First-principles data

We ran r²SCAN+D4 on RhO$_2$H (space group P2$_1$3) and found that its density is 7.29 g/cm³ and its energy above competing phases is 36 meV/atom.
When LuOCl (phase not stated) is measured, the formation enthalpy is -227 kcal/mol (298 K). We ran r²SCAN+D4 on LuOCl (space group P4/nmm) and found that its energy of formation is -3.38 eV per atom.
We ran DFT-PBE on NiGdSi (space group Pnma) and found that its density is 7.73 g/cm³, its energy above competing phases is 10 meV/atom, its cohesive energy is 5.11 eV/atom and its states at Fermi level is 0.73 per eV per atom.
When cubic perovskite YbCsF$_3$ is calculated with PBE0, the net moment is 0.00 μB per atom.
When CuBS$_2$ (space group Pna2$_1$) is calculated with r²SCANh, the energy of formation is -0.48 eV per atom.
When LiAgAl2S4 (space group P21) is calculated with r²SCAN+rVV10, the energy of formation is -1.18 eV per atom.
Experiment gives CdO2H2 (P-3m1) a formation enthalpy of -1.162 eV/atom (298.15 K, precipitated). When CdO$_2$H$_2$ (space group Fdd2) is calculated with r²SCAN+D4, the energy of formation is -1.16 eV per atom.
We ran r²SCAN+rVV10 on AuAgCs$_2$F$_6$ (space group I4/mmm) and found that its volume is 18.5 Å³ per atom.